DFT results

Within r2SCAN, trigonal Tl4V2O7 (thallium pyrovanadate) (space group P-3m1) is found to have an average electron effective mass of 1.85 m_e.
orthorhombic Ca3GeSe4 (space group Pmn21) was studied in r2SCAN+rVV10, where its average electron effective mass equals 0.39 m_e.
Within r2SCAN, PN (space group Pnma) is found to have an average electron effective mass of 0.76 m_e.
Sn3O4 (space group P21/c) was studied in r2SCAN, where its average electron effective mass equals 0.62 m_e.
Within r2SCAN, SrGeTeO6 (space group P312) is found to have an average electron effective mass of 0.48 m_e.
cubic LiBa2CuH6 (space group Fm-3m) was studied in r2SCAN, where its average electron effective mass equals 0.50 m_e.
Within r2SCAN+rVV10, cubic NaScIn2Cl6 (space group Fm-3m) is found to have an average electron effective mass of 2.90 m_e.
trigonal YCuAsI (space group P-3m1) was studied in r2SCAN, where its average electron effective mass equals 0.94 m_e.
tetragonal CsPb2Nb3O10 (space group P4/mmm) was studied in r2SCAN, where its average electron effective mass equals 0.47 m_e.
Within r2SCAN+rVV10, orthorhombic BaSiN2 (space group Cmce) is found to have an average electron effective mass of 0.97 m_e.
monoclinic Sr2BiSbO6 (space group P21/c) was studied in r2SCAN, where its average electron effective mass equals 0.47 m_e.
Within r2SCAN, KAuS (space group Cmcm) is found to have an average electron effective mass of 0.66 m_e.
Within r2SCAN, orthorhombic calcium metagermanate perovskite is found to have an average electron effective mass of 0.51 m_e.
Within r2SCAN+rVV10, orthorhombic CsCuCl2 (space group Cmcm) is found to have an average electron effective mass of 0.40 m_e.
tetragonal Zn3WN4 (space group I-42m) was studied in r2SCAN, where its average electron effective mass equals 0.79 m_e.
tetragonal RbCrF3 perovskite was studied in r2SCAN+rVV10, where its average electron effective mass equals 2.84 m_e.